Simulation summary

At the r²SCAN level, CaTe2O5 [C2/c] (remark: doubtful: it includes the strain energy of another functional's geometry) shows a formation energy of -1.78 eV per atom.
According to r²SCAN+SOC, Rh4Zn3Sn [I4/mmm, no. 139] has a formation energy of -0.52 eV per atom.
At the PBEsol level, Al2Hf2O7 [C2/m] shows a formation energy of -3.08 eV per atom.
According to BEEF-vdW, GaBiO2 [C2/m] (remark: doubtful: it includes the strain energy of another functional's geometry) has a formation energy of -1.27 eV per atom.
According to rev-vdW-DF2, Ti2HgBr4 [C2/m, no. 12] has a formation energy of -1.18 eV per atom.
At the SCAN+rVV10 level, CaPtPdGe2 [I-4m2, no. 119] (remark: doubtful: it includes the strain energy of another functional's geometry) shows a formation energy of -0.87 eV per atom.
At the optPBE-vdW level, PbHg2SnS4 [Pmmm, no. 47] shows a formation energy of -0.33 eV per atom.
At the r²SCAN level, Pd4LiAg2 [Immm, no. 71] shows a formation energy of -0.15 eV per atom.
According to WC, L10 VRh (remark: doubtful: it includes the strain energy of another functional's geometry) has a formation energy of -0.37 eV per atom.
According to PBEsol, Zr4Ti2WBi [Amm2, no. 38] has a formation energy of 0.00 eV per atom.
According to PBEsol, ZrSn2 [I4_1/amd, no. 141] has a formation energy of -0.41 eV per atom.
According to PBEsol, In5N2Sb3 [Imm2] has a formation energy of 0.13 eV per atom.
According to PBEsol, PtIr2Ge4 [R-3m] has a formation energy of -0.31 eV per atom.
At the PET-OMat-S (machine-learned potential) level, Cs3TaSeTe3 [R3m, no. 160] shows a formation energy of -0.93 eV per atom.
According to HSE06, TaPt4SSe9 [P3m1] (remark: doubtful: it includes the strain energy of another functional's geometry) has a formation energy of -0.56 eV per atom.
At the LDA level, Cd2In3MnS8 [R-3m, no. 166] (remark: doubtful) shows a formation energy of -0.65 eV per atom.
At the rev-vdW-DF2 level, ZrHf2Se4Te2 [P3m1] shows a formation energy of -1.18 eV per atom.
According to RPA@r²SCAN, Hf2FePdP2 [P-4m2] has a formation energy of -0.76 eV per atom.
At the PBEsol level, TiTa2VC4 [R3m] shows a formation energy of -0.69 eV per atom.
At the vdW-DF level, MgHg7Te8 [I-42m, no. 121] (remark: doubtful: it includes the strain energy of another functional's geometry) shows a formation energy of -0.21 eV per atom.
According to MACE-MPA-0 (machine-learned potential), FeMg6Ge2 [P-62m, no. 189] has a formation energy of -0.01 eV per atom.
According to PBEsol, IrNi7 [Fm-3m, no. 225] has a formation energy of 0.02 eV per atom.
At the BEEF-vdW level, Ti2Cu6B [Fm-3m] shows a formation energy of 0.16 eV per atom.
At the r²SCAN level, Al4N3P [R3m, no. 160] shows a formation energy of -1.16 eV per atom.
According to r²SCAN, CuInSbSe4 [Imma, no. 74] has a formation energy of -0.38 eV per atom.
At the MACE-MPA-0 (machine-learned potential) level, LuCoGa5 [P4/mmm, no. 123] shows a formation energy of -0.46 eV per atom.
According to r²SCAN, Ta3BC3 [Imm2] has a formation energy of -0.20 eV per atom.
At the MACE-MPA-0 (machine-learned potential) level, AgCu2Al3 [P-3m1, no. 164] shows a formation energy of -0.06 eV per atom.
At the LDA level, Ba2Pd4Sn3Bi [P-4m2, no. 115] shows a formation energy of -0.74 eV per atom.
At the r²SCAN level, Ag2AlGaSe4 [I-4, no. 82] shows a formation energy of -0.64 eV per atom.
According to HSE06, MnGa2PO8 [Cmmm, no. 65] (remark: doubtful: it includes the strain energy of another functional's geometry) has a formation energy of -1.63 eV per atom.
At the HSE06 level, Cs2Li2NiPdSe4 [Pmm2, no. 25] shows a formation energy of -0.88 eV per atom.